Computed values

bare monoclinic HfO2(-111), reaction InMe3 → InMe2* + Me* (dissociative adsorption), 1.31 nm² cell; r²SCAN+rVV10 (remark: the saddle may be that of another motion); saddle-point distance R(In···O) of the bond formed in the reaction: 2.07 Å; saddle-point distance R(C···Hf) of the bond formed in the reaction: 2.28 Å; TS bond length of the scissile In-C bond: 3.08 Å